r2SCAN+U predicts that triclinic Ag$_{5}$Cr$_{2}$F$_{12}$ (P$\bar{1}$, #2) has a maximum local magnetic moment of 2.31 μB, a saturation magnetization of 0.22 T, a magnitude of the spin polarisation of the Fermi-level density of states of 100 % and an energy of the lowest non-ferromagnetic order relative to the ferromagnetic state of 18 meV per magnetic atom.
r2SCAN+U predicts that tetragonal Cs$_{2}$VP$_{4}$O$_{13}$ (I4mm, #107) (remark: the magnetic order is undecided) has a maximum local magnetic moment of 0.70 μB, a saturation magnetization of 0.03 T and an energy of the lowest non-ferromagnetic order relative to the ferromagnetic state of 0.0 meV per magnetic atom.
r2SCAN gives MnOs (Pmma) a maximum local magnetic moment of 3.22 μB, a saturation magnetization of 0.00 T, a magnitude of the spin polarisation of the Fermi-level density of states of 0.00 % and an energy of the lowest non-ferromagnetic order relative to the ferromagnetic state of -15 meV per magnetic atom.
r2SCANh gives monoclinic Al$_{2}$VO$_{5}$ (C2/c, #15) a maximum local magnetic moment of 0.79 μB, a saturation magnetization of 0.00 T and an energy of the lowest non-ferromagnetic order relative to the ferromagnetic state of -2 meV per magnetic atom.
HSE06 gives orthorhombic CuRuO$_{4}$ (Cmmm, #65) a maximum local magnetic moment of 0.73 μB, a saturation magnetization of 0.00 T and an energy of the lowest non-ferromagnetic order relative to the ferromagnetic state of -11 meV per magnetic atom.
Experimentally, LiFeO2 (I41/amd) has an ordered moment of 4.5 μB (tetragonal, for Fe, 77 K). r2SCAN predicts that γ-lithium iron dioxide has a maximum local magnetic moment of 3.84 μB, a saturation magnetization of 0.00 T and an energy of the lowest non-ferromagnetic order relative to the ferromagnetic state of -234 meV per magnetic atom.
r2SCAN+U gives TiV2O4 (Imma) a maximum local magnetic moment of 2.09 μB, a saturation magnetization of 0.45 T and an energy of the lowest non-ferromagnetic order relative to the ferromagnetic state of -43 meV per magnetic atom.
r2SCAN predicts that L10-ordered MnIr has a maximum local magnetic moment of 3.43 μB, a saturation magnetization of 0.00 T, a magnitude of the spin polarisation of the Fermi-level density of states of 0.00 % and an energy of the lowest non-ferromagnetic order relative to the ferromagnetic state of -183 meV per magnetic atom.